tetragonal HfYN2 (space group I41/amd) by r²SCAN → ΔH_f -1.91 eV atom⁻¹